tetragonal ordered EuRhAl₄Si₁.₅Ge₀.₅ (I4mm, tetragonal) was studied in GGA-PBEsol, where its magnetization M equals 0.85 μ_B/atom.
Within r²SCAN, rhombohedral RuCo₅Ni(11-20) (R3m, rhombohedral) (t_film = 5.0 Å) is found to have a magnetization M of 1.50 μ_B/atom.
Within GGA-PBEsol, cubic Mn₂FeAs (F-43m, cubic) is found to have a magnetization M of 0.75 μ_B/atom.
Within SOGGA11, tetragonal ordered Mn₂FeGe₀.₅Si₀.₅ (P-4m2, tetragonal) is found to have a magnetization M of 0.51 μ_B/atom.
Within GGA-PBEsol, VCrMnGe (F-43m) (remark: doubtful) is found to have a magnetization M of 0.48 μ_B/atom.
rhombohedral NiGeO₃(0001) (R-3, rhombohedral) (t_film = 13.6 Å) was studied in N12, where its magnetization M equals 0.40 μ_B/atom.
Within LDA (VWN), cubic MnCo (Pm-3m, cubic) is found to have a magnetization M of 2.00 μ_B/atom.
Cs2IrCl4Br2 (I4/mmm) was studied in N12, where its magnetization M equals 0.11 μ_B/atom.
Within HSE, the (10-10) surface of KCrS2 (P-3m1) (9.3 Å film) is found to have a magnetization M of 0.75 μ_B/atom.
tetragonal VZn₈ (I4/mmm, tetragonal) was studied in MS-B86bl, where its magnetization M equals 0.19 μ_B/atom.
trigonal FeCo₄Ni(11-20) (P3m1, trigonal) (t_film = 6.1 Å) was studied in r²SCAN (remark: doubtful: the cells may differ in a second way, such as a distortion that only some of them made, so their differences needn't come from the stated change), where its magnetization M equals 1.88 μ_B/atom.
monoclinic KOsOBr₄ (C2/m, monoclinic) was studied in vdW-DF-cx, where its magnetization M equals 0.00 μ_B/atom.